DFT results

rhombohedral Zr6CN3 in R3, No. 146, +1.5% axial strain in the [0001] direction by PET-OMAD-S (machine-learned potential) => volume 14.4 Å³/atom
rhombohedral ScPb3B3 in R3m, No. 160, in the ScGa3B3 lattice by PBE => density of states within about 0.2 eV of the Fermi level 0.609 states/eV per atom
tetragonal SnGePb14 in P-42m, No. 111 by PET-OMat-S (machine-learned potential) (remark: without LO-TO splitting) => top optical phonon 153 cm-1
rhombohedral ReAg2Cl6 in R-3, No. 148, -2.4% biaxial (0001) strain at constant perpendicular cell length by HSE06@PBE => largest spin moment on one atom 2.122 μB